reaction PhEt* → cyclo[C(CHCH3)CHCHCHCHCH]* + H* on Mo(111), PhEt: ethylbenzene by RPBE//rev-vdW-DF2 (remark: not checked against measurements) => reaction energy (each species adsorbed separately) -0.50 eV
monoclinic ordered In₀.₁₂₅Al₀.₈₇₅N in Cm, Na substitutional on In (Na_In), an ordered alloy by DD-RSH-CAM => emission width at 300 K (electron capture at charge -1) 0.60 eV
amorphous SiBCN with 8% H (modelled as Si28B24N54C8H10), one H2O molecule by r2SCAN on r2SCAN+rVV10 geometries (remark: not checked against measurements; the glass is a bond-switching model; for the intact gas, which may also react with the glass; may be too low, as a cell with no path isn't counted; in some cells what the saddle joins is unconfirmed, or the barrier is only a lower bound for its path, or a lower path may be missing, or the gas only turns or shifts at the saddle) => barrier to permeation (highest point of the easiest path through the glass, relative to the free gas, median over 4 cells) 0.46 eV, barrier to diffusion (highest point of the easiest path through the glass, relative to the lowest site, median over 4 cells) 1.40 eV
beta-silicon nitride in P6₃/m, Fe substitutional on Si (Fe_Si), charge -1, 5 unpaired electrons, no free-carrier scattering, 1e20 defects/cm³ by r2SCAN + T-matrix and Boltzmann transport (remark: this method missed its lab check on dopants that give free carriers; the defect's scattering is probably a little low; leaves out scattering by the defect's spin or reorientation; this method makes the pure crystal's conductivity far too high) => lattice thermal conductivity at 300 K (perpendicular to c) 75.0 W/(m K), lattice thermal conductivity at 300 K (along c) 134 W/(m K)
Pt2Al3 in P-3m1 by r2SCAN + spin-orbit coupling + Boltzmann transport (remark: the same calculation in r2SCAN missed its lab check) => phonon-limited resistivity at 673 K (along a) 13.7 μΩ cm, phonon-limited resistivity at 673 K (along c) 28.0 μΩ cm, phonon-limited resistivity at 673 K (averaged over directions) 16.5 μΩ cm
diamond cubic silicon in Fd-3m, Br on a lattice site (Br_Si) by r2SCAN with HSE06 band edges (remark: a charge may not be stable) => transition level above valence band (+2/+1) 0.25 eV, transition level below conduction band (+2/+1) 0.89 eV
Si(001) with an overlayer of SiO₂ (model 3), Si atom (bonded to 1 F at 1.61 Å and 3 Si at 2.31 to 2.37 Å; bonded to the added F; 0.9 Å into the Si from the interface) at a Si dangling bond (backed by three Si, a centre of the Pb family) with added F (charge 0; 0.5 Å into the Si from the interface) in a stack by r2SCAN ΔSCF on HSE06 geometries (remark: atoms' shifts narrowly missed their lab check; one small model of the interface; the frozen core made Si's shifts 12% too large in test molecules) => core-level Si 2p binding-energy shift (relative to the same atom without the defect) 0.97 eV
individual NO molecule on an unsupported, one-atom-thick h-BN membrane perforated by removing one six-atom ring, with each of the 6 rim atoms bonded to one hydrogen atom, at the transition state for passing through by r2SCAN+rVV10 (remark: the molecule can also react with the sheet) => harmonic wavenumber of the guest with the sheet held still (highest mode) 1908 cm-1, harmonic wavenumber of the guest with the sheet held still (2nd highest mode) 230 cm-1, harmonic wavenumber of the guest with the sheet held still (3rd highest mode) 196 cm-1, harmonic wavenumber of the guest with the sheet held still (4th highest mode) 146 cm-1, imaginary wavenumber along the path with the sheet held still 109 cm-1
amorphous InGaZnO_x (In/Ga/Zn molar ratio 3/1/2), O atom (neighbours Zn at 1.99 Å (which has 4 O), In at 2.14 Å (5 O), In at 2.30 Å (5 O), In at 2.39 Å (4 O); 2.97 Å from the defect) at an O vacancy (charge 0; the missing O was bonded to 3 In and 1 Zn; nearest metals Zn at 1.5 Å, In at 2.0 Å, In at 2.4 Å, In at 2.7 Å and In at 3.4 Å), 1 eV broadening, energy scale calibrated to ZnO's measured peak by r2SCAN with half a core hole (remark: not checked against measurements; a learned potential made the glass; includes a lasting rearrangement of the glass) => peak cross-section of the O K-edge absorption (1st of 2 peaks) 0.82 Mb, peak cross-section of the O K-edge absorption (2nd of 2 peaks) 1.04 Mb
CH₃CH(C)NC(CH₃)N(ads) → CH₃C(N)N(ads) + CH₃CHC(ads) on Co(0001) by harmonic transition-state theory on RPBE//rev-vdW-DF2 => log10 of the forward rate constant in s⁻¹ (200 °C) 2.4, log10 of the forward rate constant in s⁻¹ (300 °C) 4.3, log10 of the forward rate constant in s⁻¹ (400 °C) 5.7, log10 of the backward rate constant in s⁻¹ (300 °C, per site at unit coverages) 3.7
free-standing rutile (P42/mnm) TiO₂(101) slab with 6 cation layers, 2×1 cell, with 2 HCl taken up on each face per 50 Å² cell by PBEsol on r2SCAN+rVV10 geometries (remark: not checked against measurements; sensitive to the arrangement of H) => magnitude of the difference between its faces' vacuum levels 0.00 eV
H_i in a-Ga₂O₃, Fermi level at the conduction band minimum, against ½H2 by DD-PBE0 (remark: a learned potential made the glass; not checked against measurements) => standard deviation over samples of the formation energy at the most stable site (charge +1) 0.18 eV, standard deviation over samples of the formation energy at the most stable site (charge -1, counting only the hydride at -1) 0.24 eV
non-defect Al-O bond near the interface of a-InGa₃Zn₂O₈ covered by a-Al₂O₃, 1.9 Å into the amorphous Al2O3 from interface 1, total charge 0, reaction: Al-O + H2 → Al-H + H-O by r2SCAN + transition-state theory with a kT/h prefactor (remark: one path at one site in one model; the bonds that change differ from those named; not checked against measurements) => log10 of the zero-point-corrected forward rate per second (at 125 °C) 2.8, log10 of the zero-point-corrected forward rate per second (at 400 °C) 7.1
InGaZnO₄ with an amorphous structure, Zn atom (bonded to 5 O; 3.44 Å from the defect) at interstitial H (charge +1; as a hydroxyl; nearest metals Ga at 2.3 Å, Ga at 2.4 Å, Zn at 2.6 Å, Zn at 2.6 Å and Ga at 2.9 Å) by LAK on r2SCAN geometries (remark: such values missed their lab check; a learned potential made the glass) => quadrupole coupling C_Q of ⁶⁷Zn -12.6 MHz
2H-MoS₂ (space group P63/mmc) with As replacing 2.08% of the S atoms (7.7×10²⁰ cm⁻³), bulk layered crystal, periodic array of neutral dopants, at the undoped r2SCAN+rVV10 lattice, no spin-orbit coupling by HSE06 on r2SCAN+rVV10 geometries (remark: not checked against measurements) => shift of the valence band edge on doping (aligned at the host's cores) 0.144 eV, spectral weight kept by the valence band edge 96 %, share of the valence band edge on As 2.4 %, shift of the conduction band edge on doping (aligned at the host's cores) 0.019 eV, spectral weight kept by the conduction band edge 98 %, share of the conduction band edge on As 0.2 %
HfO₂, tetragonal, S.G. P42/nmc, 6.25% of cation sites occupied by Te, stress-free, one quasi-random Hf30Te2O64 cell by HSE06 on r2SCAN+rVV10 geometries (remark: not checked against measurements; the tetragonal cell is distorted, and is tetragonal only on average) => calculated band gap (counting any defect levels) 5.01 eV